DFT results

Crystal	System	Theory	Remark	Result
α-quartz SiO2(10-10) with a vicinal OH density of 7.6 per nm²	band of the Si-O stretch of OH bonded to Si (the higher in wavenumber of 2 such; 3 modes per cell) at the reacting site before the step O-H* + HfCl4 → O-HfCl3* + HCl, 1.3 nm² cell	rev-vdW-DF2	-	avg. bond length (stretching bonds) 1.630 Å
otherwise clean Si(001)-(2×1) surface	band of the symmetric Si-H stretch of SiH2 bonded to two Ge (one mode per cell) at the reacting site before the step SiH2* → SiH* + H* (bridging neighbouring atoms of two dimers in one row (Ge and Ge)), 2.4 nm² cell	r2SCAN+rVV10	-	avg. bond length (stretching bonds) 1.490 Å; k∥ (Cartesian, interatomic, along the bond) 16.4 eV/Å²
bare Ru(0001)	band of the Mo-F stretch of F bonded to Mo and Ru (the higher in wavenumber of 2 such; one mode per cell) at the reacting site after the step MoF6 → MoF5* + F*, 1.0 nm² cell	r2SCAN+rVV10	the product may have lower forms	avg. bond length (stretching bonds) 1.983 Å; k∥ (Cartesian, interatomic, along the bond) 10.9 eV/Å²
hydroxylated (001) surface of monoclinic HfO2 with 7.6 bridging OH groups per nm²	band of the O-H stretch of hydrogen-bonded OH bonded to two Hf (the lower in wavenumber of 2 such; one mode per cell) at the reacting site after the step O-H* + (O)2HfCl2* → (O)3HfCl* + HCl (earlier: HfCl4 binds at O-H and loses Cl as HCl, then the grafted group loses Cl as HCl to another O-H; one surface proton had also moved), 1.1 nm² cell	rev-vdW-DF2	the product may have lower forms	avg. bond length (stretching bonds) 1.020 Å
a-InGaZnO4 surface at a coverage of 6.9 OH/nm²	band of the O-H stretch of OH bonded to Ga and In (one mode per cell) at the reacting site after the step O-HfCl3* + H2O → O-HfCl2(OH)* + HCl (earlier: HfCl4 binds at O-H and loses Cl as HCl), 1.2 nm² cell	rev-vdW-DF2	one small patch, and a learned potential made the glass; other bonds also changed, which the equation doesn't show; the product may have lower forms	avg. bond length (stretching bonds) 0.978 Å
amorphous Si3N4 with 4.3 NH2/nm² and 4.3 NH/nm²	band of the antisymmetric C-H stretch of CH3 bonded to Si (6 modes per cell) at the reacting site after the step N-H* + SiMe3(NMe2) → N-SiMe3* + HNMe2, 1.2 nm² cell	r2SCAN+rVV10	one small patch, and a learned potential made the glass; the product may have lower forms	avg. bond length (stretching bonds) 1.095 Å; k∥ (Cartesian, interatomic, along the bond) 29.9 eV/Å²